DFT-PBEsol run on LaPd₂Cd₃ (P6/mmm, #191) finished: shear modulus = 29 GPa, Young's modulus = 79 GPa
r2SCAN+rVV10 run on RbCeCuSe₃ (Cmcm, #63) finished: shear modulus = 19 GPa, Young's modulus = 48 GPa
DFT (LDA) run on LuHfRhIr (F-43m, #216) finished: shear modulus = 36 GPa, Young's modulus = 103 GPa
r2SCAN+rVV10 run on CdSnI₆ (R3, #146) finished: shear modulus = 8 GPa, Young's modulus = 20 GPa
DFT-r2SCAN run on V₄NiB₄ (C2/m, #12) finished: shear modulus = 220 GPa, Young's modulus = 524 GPa
DFT-PBEsol run on Li2Zr7S9 (P3m1) finished: shear modulus = 63 GPa, Young's modulus = 156 GPa
r2SCAN+rVV10 run on YIn₁₁N₁₂ (P3m1, #156) finished: shear modulus = 54 GPa, Young's modulus = 145 GPa
DFT-r2SCAN run on Ti3W4C7 (R-3m) finished: shear modulus = 251 GPa, Young's modulus = 604 GPa